a-In–Ga–Zn–O with cation ratio In:Ga:Zn = 2:3:1, O atom (bonded to 2 Ga and 1 Zn; 3.65 Å from the defect) at an O vacancy holding two H (charge 0; as two H on metals; the missing O was bonded to 2 In and 1 Ga; nearest metals Ga at 1.8 Å, In at 2.1 Å, In at 2.5 Å, Ga at 3.0 Å and Zn at 3.0 Å)
functional: LAK on r²SCAN geometries
remark: such values missed their lab check; a learned potential made the glass
¹⁷O QCC (C_Q): 3.53 MHz

Ge(110), with one H on each top Ge atom, etch step (*Ge)(*GeH)GeF2 + HF(g) + H2O(g) → (*GeH)GeF3 + *GeH + H2O(g) (HF breaking the Ge-Ge back bond, with H2O as the proton's relay; once the site has reacted with 1 HF), 1.36 nm² cell
functional: rev-vdW-DF2//r²SCAN+rVV10
remark: not checked against measurements; other bonds change too
ΔE (separated reactants → separated products): 0.59 eV
E(adsorbed products) − E(separated reactants): 0.29 eV

atomic Al adsorbed on Al/Ru-terminated RuAl(110)
functional: rev-vdW-DF2
remark: this method missed its lab check
formation energy with respect to Al(s): -0.88 eV

Ga-Zn-O in the amorphous phase (Ga:Zn at. ratio 1:1), Ga atom (neighbours O at 1.86, 1.87 and 2.06 Å; nearest metal Ga at 3.01 Å; 1.84 Å from the defect) with the most spin in its sphere at an O vacancy holding one H (charge 0; as H on metal; the missing O was bonded to 2 Ga and 1 Zn; nearest metals Ga at 1.8 Å, Ga at 1.8 Å, Ga at 3.5 Å, Zn at 3.6 Å and Zn at 3.6 Å)
functional: LAK on r²SCAN geometries
remark: a learned potential made the glass; this form is never the stable one in HSE06
s contribution to the local spin moment in the PAW sphere: 0.223 electrons
p spin population ρ_p inside the atom's PAW sphere: 0.112 electrons
d-projected spin population within the atomic PAW sphere: -0.004 electrons

reaction of HF with the hafnium silicate model compound HfF3-OSi(OH)3 to break the Hf–O bond under aqueous conditions, extra explicit H2O: 3, etchant: 1 mol/L, path: alternative to lowest found, mechanism: metal binds incoming group first
functional: r²SCAN-D4/SMD//B3LYP-D4
remark: this method missed its lab check; the metal has fewer neighbors than in many solids, so may react far more easily than its film; the metal may hold too few waters; ωB97M-V's barriers on metals are below measured ones; forms with a further bridge, which can be much lower, were left out
ΔG‡ at 25 °C (maximum rise in G from the reactants or any prior minimum): 42.3 kJ/mol

HfC (space group Fm-3m), interstitial B, under 1 bar each of B2H6 and H2, if no compound forms
functional: r²SCAN+rVV10 on rescaled r²SCAN geometries
remark: not checked against measurements
base-10 logarithm of the solid solubility of boron at 100 °C in atoms per matrix atom: -32.5
base-10 logarithm of the solid solubility of boron at 400 °C in atoms per matrix atom: -15.5
base-10 logarithm of the solid solubility of boron at 800 °C in atoms per matrix atom: -7.5

monoclinic ZrO2 (space group P21/c), Tc on Zr's site, net spin 1 μB at charge -4 and 0 μB at charge -5
functional: DD-r²SCAN
remark: one charge is never the lowest (negative U)
charge-state transition level (4-/5-) referenced to the VBM: 5.31 eV
charge-state transition level (4-/5-) under the CBM: 0.70 eV

GaInO4Zn (space group P2/m), N–vacancy complex (N_O–V_In), Ga and Zn ordered in rows, charge +1, C1 symmetry, local vibrational mode: the 2nd highest of 3 found about its light atoms, an asymmetric O-N-O stretch
functional: PBEsol at r²SCAN's lattice
remark: its lab check passed, but had no case like this; the defect has a further local mode, which wasn't calculated
ν_harm: 844 cm^-1

SiCl4* dissociation into SiCl3* and Cl* on Si-terminated Mo3Si(110) with 11.8 preadsorbed N atoms per nm², lateral cell area: 1.35 nm²
functional: r²SCAN+rVV10//rev-vdW-DF2
remark: not checked against measurements; the surface itself rearranges; the layer rearranges into a lower form than its reference; the layer rearranges into a higher form than its reference, and a lower one may exist; the layer has a lower arrangement that the search missed; may include a further rebuilding of the surface
reaction energy at infinite separation of the adsorbed species: -1.98 eV

bare Si(100) in the buckled-dimer p(2×2) phase, reaction SiMe3(NHSiMe3) → SiMe3* + NHSiMe3* (dissociative adsorption), lateral cell size 1.18 nm²
functional: HSE06-D3(BJ)//r²SCAN+rVV10
remark: not checked against measurements
pre-reaction adsorption energy (negative = energetically favorable): -1.35 eV
E(product) − E(separated reactants): -2.84 eV

Si2H6* dissociation to SiH3SiH2* + H* on the (111) face of Si-terminated CoSi2 carrying 1.3 ⁱPr-amd per nm², 1.49 nm² cell, iPr-amd: N,N'-diisopropylacetamidinate
functional: RPBE//rev-vdW-DF2
remark: not checked against measurements
reaction energy at infinite separation of the adsorbed species: 0.12 eV

dissociation of adsorbed AlClI into AlI* and Cl* on Al-terminated NiAl(100)
functional: optB88-vdW//rev-vdW-DF2
remark: this method puts whole depositions too far uphill
reaction energy at infinite separation of the adsorbed species: -0.49 eV

surface reaction N2H4* → NH2NH* + H* over Ir(111) in the presence of 3.1 adsorbed acac groups per nm², 1.61 nm² cell, acac: acetylacetonate
functional: RPBE//rev-vdW-DF2
remark: the layer rearranges into a lower form than its reference; the layer rearranges into a higher form than its reference, and a lower one may exist; the layer has a lower arrangement that the search missed; the barrier may be too high, as the path starts above the reactants' lowest state; the search may have missed a lower arrangement of the layer
transition-state energy relative to the separately adsorbed products: 0.98 eV

Ga-Zn-O in the amorphous phase (Ga:Zn at. ratio 2:1), O atom (bonded to 1 Ga and 2 Zn; 3.33 Å from the defect) at interstitial H (charge +1; as a hydroxyl; nearest metals Ga at 2.3 Å, Ga at 2.5 Å, Ga at 2.5 Å, Ga at 2.7 Å and Zn at 2.8 Å)
functional: r2SCAN
remark: such values missed their lab check; a learned potential made the glass; includes a lasting rearrangement of the glass
¹⁷O QCC (C_Q): 5.48 MHz
asymmetry η_Q of the quadrupole coupling tensor: 0.57

ordered Hf0.5Zr0.5O2 (space group Pc), La–H complex (La_Hf–H_i), polar orthorhombic phase, Hf and Zr in alternate (001) planes, charge +1, spin 1/2, about C1 symmetry, nucleus: Zr with 7 O at 2.02 to 2.30 Å, 4.01 Å from the atom with the most spin
functional: HSE06
remark: a lower, rearranged state exists; the isotropic part is numerically unsure by about 3 MHz; the isotropic part lacks core polarization
⁹¹Zr Fermi contact term A_iso: -14.7 MHz

In on Al's site near the interface of Al2O3 on As-terminated In0.5Ga0.5As(001), 0.2 Å into the amorphous Al2O3 from interface 1, the upper As-terminated (001) face of In0.5Ga0.5As against Al2O3, at a site bonded to 1 As + 4 O
functional: TASK
remark: one site in one model; includes a wider rearrangement of the stack; not converged with the cell's size; the same calculation in HSE06 missed its lab check
effective electron correlation energy, U_eff, of the defect in charge state -1: 0.21 eV